RbZr2OTe2 (No. 123); GGA-PBEsol; shear modulus 25 GPa; Young's modulus 64 GPa
Co3AuGa2 (No. 51); r²SCAN; shear modulus 51 GPa; Young's modulus 139 GPa
AgCuZrTe3 (No. 12); r2SCAN+rVV10; shear modulus 22 GPa; Young's modulus 56 GPa
KTi3ON3 (No. 129); r²SCAN; shear modulus 59 GPa; Young's modulus 152 GPa
Li2CaS2 (No. 164); r2SCAN+rVV10; shear modulus 39 GPa; Young's modulus 93 GPa
Mg3Ni2 (P4/mbm); r²SCAN; shear modulus 30 GPa; Young's modulus 79 GPa
CaLaMgTaO6 (No. 7); r²SCAN; shear modulus 84 GPa; Young's modulus 213 GPa
Co2ZrGe (No. 194); r²SCAN; shear modulus 87 GPa; Young's modulus 219 GPa
Mg2PdAg (No. 225); r²SCAN; shear modulus 33 GPa; Young's modulus 88 GPa
Sc10Zr5Ru10Ag9Ga (No. 79); GGA-PBEsol; shear modulus 61 GPa; Young's modulus 161 GPa
CsAlO(TeO3) (Cmc21); r²SCAN; shear modulus 14 GPa; Young's modulus 35 GPa
Ca2Eu(BO3)2 (C2/c); r²SCAN; shear modulus 33 GPa; Young's modulus 88 GPa
BiTh2O2 (No. 139); r²SCAN; shear modulus 56 GPa; Young's modulus 145 GPa
WC (No. 221); r²SCAN; shear modulus 137 GPa; Young's modulus 357 GPa; vs measured: WC (P-6m2): shear modulus 265 GPa, Young's modulus 710 GPa
Rb2Ag2PdTe3 (P21/m); r2SCAN+rVV10; shear modulus 9 GPa; Young's modulus 26 GPa
MgHfF6 (No. 225); r²SCAN; shear modulus 41 GPa; Young's modulus 105 GPa
Ba4Hf3O10 (No. 139); r²SCAN; shear modulus 82 GPa; Young's modulus 206 GPa
Rb2Ca3Si4Te4O24 (R-3); r2SCAN+rVV10; shear modulus 64 GPa; Young's modulus 160 GPa
AlOF (No. 31); r²SCAN; shear modulus 68 GPa; Young's modulus 177 GPa
Zr6ReZn5 (Cmmm); r²SCAN; shear modulus 53 GPa; Young's modulus 138 GPa
MoSi2O7 (No. 13); r2SCAN+U+rVV10; shear modulus 37 GPa; Young's modulus 86 GPa
PdAu2 (No. 71); r²SCAN; shear modulus 35 GPa; Young's modulus 99 GPa
Ti10O19 (P-1); r²SCAN; shear modulus 99 GPa; Young's modulus 257 GPa
W6PoSe5S6 (No. 12); r2SCAN+D4; shear modulus 36 GPa; Young's modulus 87 GPa
RbCa2Ta3O10 (P21/c); r²SCAN; shear modulus 43 GPa; Young's modulus 112 GPa
Fe7Si3O10(OH)8 (No. 1); r2SCAN+U+rVV10; shear modulus 30 GPa; Young's modulus 80 GPa
Zr6Pd16Al7 (Fm-3m); LDA; shear modulus 70 GPa; Young's modulus 187 GPa
Na13Nb4O17 (No. 2); r²SCAN; shear modulus 47 GPa; Young's modulus 117 GPa
CdInF3 (Pnma); r2SCAN+rVV10; shear modulus 16 GPa; Young's modulus 42 GPa
Sc3ON2 (No. 194); r²SCAN; shear modulus 123 GPa; Young's modulus 306 GPa
NaGdGe38Se8S32 (No. 1); r²SCAN; shear modulus 17 GPa; Young's modulus 40 GPa
Al2CS (No. 164); r2SCAN+rVV10; shear modulus 36 GPa; Young's modulus 90 GPa